Simulation summary

H2O adsorbed on a full inhibitor layer of 2,2,6,6-tetramethyl-3,5-heptanedione (enol) (bound by Hthd + OH* → C11H19O2* + H2O; 1.7 per nm²) on a-HfO2 (6.7 OH/nm²) (surface cell area 1.19 nm²) was studied in r2SCAN+rVV10 (remark: one patch of a glass that a learned potential made), where its shortest distance from the molecule's O to the surface's Hf equals 2.35 Å, its shortest distance from the molecule's H to the surface's O equals 1.85 Å and its net Bader charge of the adsorbed molecule equals -0.01 e.